Calculated properties

Q: What does GGA-PBEsol give for a neutral In-on-P antisite (site 1 of 3) in InGa5P6 in P-4m2 (24-atom cell)?
A: The calculated highest occupied to lowest unoccupied eigenvalue gap is 0.000 eV.

Task: estimate the HSE12s result for a Fe dopant on a Ca site in calcium pyrotantalate (Ca2Ta2O7) in Fd-3m (1 in 8).
Answer: calculated highest occupied to lowest unoccupied eigenvalue gap 3.084 eV, net magnetic moment of the simulation cell (spin only) 4 μ_B and max. atomic spin moment m_s 3.708 μ_B

Task: estimate the CAM-B3LYP result for a Pt dopant on a Ga site (3-fold site) in iron trigallide (FeGa3) in P42/mnm (8.33% Pt).
Answer: calculated highest occupied to lowest unoccupied eigenvalue gap 0.000 eV, net magnetic moment of the simulation cell (spin only) 3 μ_B and max. atomic spin moment m_s 1.444 μ_B

Q: What does HSE06 give for a neutral P vacancy (site 1 of 2) in In2PSb in P1 (36-atom cell) (remark: doubtful: a missing or small moment may come from starting with too little spin, or none)?
A: The calculated highest occupied to lowest unoccupied eigenvalue gap is 0.000 eV.